Simulation summary

Q: What does r²SCAN+rVV10 give for gallium monobromide (GaBr) (space group C2/m)?
A: The density of states effective mass of holes is 0.59 m₀, the effective valence band density of states (300 K) is 1.1e+19 per cm³ and the energy separation ΔE to the next valence band is 2.42 eV.

Q: What does r2SCAN give for Rh2Ga9 (space group Pc)?
A: The elastic shear modulus is 52.7 GPa, the E-modulus is 135 GPa, the Poisson's ratio is 0.28, the theoretical density is 7.72 g/cm³, the hydrostatic bulk modulus is 98.6 GPa and the universal anisotropy is 0.39.